Computed values

* tetragonal VFe2F6 (P42/mnm, #136): DFT (r2SCAN) largest local moment 3.40 μ_B, μ_0M_s 0.00 T, energy by which FM order is favored over the best competing order -42 meV per magnetic atom
* monoclinic TcTiO4 (C2/m, #12): r2SCAN+U E_f -2.52 eV per atom
* triclinic VZnF6 (P-1, #2): r2SCAN+U (remark: the magnetic order is undecided) largest local moment 0.79 μ_B, μ_0M_s 0.12 T, energy by which FM order is favored over the best competing order 0.0 meV per magnetic atom
* orthorhombic CuNaTe (Pnma, #62): r2SCAN+rVV10 E_f -0.56 eV per atom
* cubic AlIr4Fe3 (Im-3m, #229): DFT (r2SCAN) largest local moment 3.35 μ_B, μ_0M_s 0.00 T, Fermi-level spin polarization magnitude 0.0 %, energy by which FM order is favored over the best competing order -145 meV per magnetic atom
* trigonal La2GeCl2 (P-3m1, #164): r2SCAN+rVV10 magnetic moment per atom 0.00 μ_B/atom
* trigonal Mg7Na2C18Cl16 (P-3m1, #164): r2SCAN+rVV10 mass density 2.25 g/cm^3, atomisation energy per atom 5.32 eV per atom
* tetragonal magnesium silicon nitride (P41212, #92): DFT (r2SCAN) mass density 3.08 g/cm^3, energy relative to the most stable decomposition products 26 meV per atom, atomisation energy per atom 5.33 eV per atom [expt.: MgSiN2 (Pna21): density 3140 kg/m³ (ceramic, 300 K)]